| Formula | Symmetry | System | Method | Remark | Result |
|---|---|---|---|---|---|
| graphite (C) | P63/mmc, no. 194 | -1% biaxial strain in the (0001) plane | rev-vdW-DF2 | - | energy relative to the unstrained cell 7.127 meV/atom; mean in-plane stress, positive in tension -13.12 GPa |
| In4Se3S | Cm, no. 8 | +1.5% biaxial strain in the (100) plane | PET-MAD-S 1.6+D3(BJ) (machine-learned potential) | - | energy relative to the unstrained cell 3.740 meV/atom; mean in-plane stress, positive in tension 1.290 GPa |
| MnFeNi6 | P4/mmm | +1% biaxial strain in the (100) plane | PET-OMat-S (machine-learned potential) | - | energy relative to the unstrained cell 1.519 meV/atom; mean in-plane stress, positive in tension 2.147 GPa |
| alpha-SnSe | Pnma, no. 62 | +3.6% shear strain between [001] and [100] | rVV10 | - | energy relative to the unstrained cell 1.359 meV/atom; shear stress 0.418 GPa |
| MgZnO2 | R-3m, no. 166 | -1.5% biaxial strain in the (0001) plane | PET-OMat-S (machine-learned potential) | - | energy relative to the unstrained cell 4.800 meV/atom; mean in-plane stress, positive in tension -5.286 GPa |
| CuSn3O4 | - | sheet, +6% uniaxial strain in its plane, at right angles to a shortest lattice vector, other dimensions held | MACE-MPA-0 (machine-learned potential) | - | energy relative to the unstrained cell 22.60 meV/atom; uniaxial stress, positive in tension 3.159 N/m |
| Zn4ZrP2As2 | P4/mmm, no. 123 | -1% biaxial strain in the (001) plane | SevenNet-l3i5 (machine-learned potential) | - | energy relative to the unstrained cell 1.586 meV/atom; mean in-plane stress, positive in tension -1.283 GPa |
| SnSSe | - | sheet, -2% biaxial strain in its plane | DFT (PBEsol) | - | energy relative to the unstrained cell 9.262 meV/atom; mean in-plane stress, positive in tension -1.900 N/m |
| Sr2Fe2OS2F2 | I4/mmm, no. 139 | -1% uniaxial strain along [100] | PET-OMat-S (machine-learned potential) | - | energy relative to the unstrained cell 0.632 meV/atom; uniaxial stress, positive in tension -1.185 GPa |
| ScCu3Se3 | R-3 | +3% biaxial strain in the (0001) plane | PET-OMAD-S (machine-learned potential) | - | energy relative to the unstrained cell 13.84 meV/atom; mean in-plane stress, positive in tension 3.963 GPa |
| 1T-SnSe2 | P-3m1, no. 164 | +0.75% uniaxial strain along [11-20] | PET-OMat-S+D3(BJ) (machine-learned potential) | - | energy relative to the unstrained cell 0.357 meV/atom; uniaxial stress, positive in tension 0.560 GPa |
| Li6Hf2O7 | C2/c | +3% biaxial strain in the (001) plane, other dimensions held | PET-OMat-S (machine-learned potential) | - | energy relative to the unstrained cell 16.00 meV/atom; mean in-plane stress, positive in tension 7.675 GPa |
| rutile MgF2 | P42/mnm, no. 136 | -2.4% biaxial strain in the (001) plane | r²SCAN+D3(BJ) | - | energy relative to the unstrained cell 8.161 meV/atom; mean in-plane stress, positive in tension -5.236 GPa |
| VFe2Co | P4/mmm | +1.5% uniaxial strain along [100], other dimensions held | MACE-MPA-0 (machine-learned potential) | - | energy relative to the unstrained cell 1.964 meV/atom; uniaxial stress, positive in tension 3.500 GPa |
| CsCl-type TiZn | - | +1.6% biaxial strain in the (001) plane, other dimensions held | DFT (PBE) | - | energy relative to the unstrained cell 4.472 meV/atom; mean in-plane stress, positive in tension 3.627 GPa |
| CdZn3S3Se | Cm, no. 8 | -0.8% biaxial strain in the (001) plane | r2SCAN meta-GGA | - | energy relative to the unstrained cell 0.875 meV/atom; mean in-plane stress, positive in tension -0.815 GPa |
| Cd5HgS3Te3 | P3m1, no. 156 | +1% biaxial strain in the (11-20) plane | MACE-MPA-0 (machine-learned potential) | - | energy relative to the unstrained cell 1.158 meV/atom; mean in-plane stress, positive in tension 0.588 GPa |
| Cd3Hg2Zn2Te7 | R3m, no. 160 | +2.25% biaxial strain in the (0001) plane, other dimensions held | CHGNet 0.3.0 (machine-learned potential) | - | energy relative to the unstrained cell 5.547 meV/atom; mean in-plane stress, positive in tension 1.109 GPa |
| monoclinic InSe | - | +1.5% biaxial strain in the (010) plane | PBE+D3 | doubtful: it relaxed to a cell whose proportions differ from the given one's by over 8% | energy relative to the unstrained cell 2.849 meV/atom; mean in-plane stress, positive in tension 1.077 GPa |
| ScZnAlO4 | R3m, no. 160 | -1% biaxial strain in the (0001) plane | DFT (PBE) | - | energy relative to the unstrained cell 2.072 meV/atom; mean in-plane stress, positive in tension -3.041 GPa |
| CdZnS2 | R3m, no. 160 | -3% biaxial strain in the (0001) plane, other dimensions held | PET-OMAD-S (machine-learned potential) | - | energy relative to the unstrained cell 19.06 meV/atom; mean in-plane stress, positive in tension -4.961 GPa |
| willemite-II Si3N4 | - | +3% biaxial strain in the (001) plane | DFT (PBE) | - | energy relative to the unstrained cell 19.93 meV/atom; mean in-plane stress, positive in tension 11.05 GPa |
| tetragonal SrTiO3 | I4/mcm, no. 140 | -1.2% biaxial strain in the (001) plane | PET-OMat-S (machine-learned potential) | - | energy relative to the unstrained cell 3.397 meV/atom; mean in-plane stress, positive in tension -3.740 GPa |
| Ga2AlN3 | I-4m2, no. 119 | +1.5% shear strain between [100] and [001] | CHGNet 0.3.0 (machine-learned potential) | - | energy relative to the unstrained cell 0.712 meV/atom; shear stress 1.364 GPa |